First-principles data

r2SCAN+rVV10 gives P2S7 (P-1) a bulk modulus B of 13 GPa.
r²SCAN gives WNi2Rh (Pnma) a volume-normalized absorption cross section of a small nanosphere in water (400–700 nm) of 6.7 μm²/μm³ and a volume-normalized absorption cross section of a small nanosphere in water (700–1350 nm) of 3.1 μm²/μm³.
r²SCAN gives ZrMoC2 (R-3m) a bare plasma frequency ωpl of 4.54 eV, a root-mean-square Fermi velocity of 5.42 ×10⁵ m/s, an interconnect figure of merit ρλ of 13.4 ×10⁻¹⁶ Ω m², a minimum plasma frequency of 4.05 eV, a largest principal value of ωp of 4.76 eV and an electrical resistivity times electron mean free path (ρ·λ) for transport along the best axis of 12.1 ×10⁻¹⁶ Ω m².
HSE06 gives K2ZrTiO5 (Cmc21) a computed energy gap of 5.32 eV.
r2SCAN+rVV10 gives C4H4Br2O2 (Pbca) an average electron effective mass of 1.80 mₑ.
r²SCAN gives LaSbO4 (I4_1/a) an in-plane (ab) electron effective mass of 0.51 mₑ and a me* along c of 0.52 mₑ.
r²SCAN predicts that Ru3Rh (Pmmn) has a Ru-4d N(EF) per eV per Ru atom of 0.90 and a Rh-4d N(EF) per eV per Rh atom of 0.64.
r²SCAN gives CaHf(BO3)2 (R-3) an average Bader charge of Ca of 1.67 e, an average Bader charge of Hf of 2.80 e, an average Bader charge of B of 2.42 e and an average Bader charge of O of -1.55 e.